rhombohedral palladium tin telluride PdSnTe2 (space group #166) by SG4 → ΔE_f -0.3 eV atom⁻¹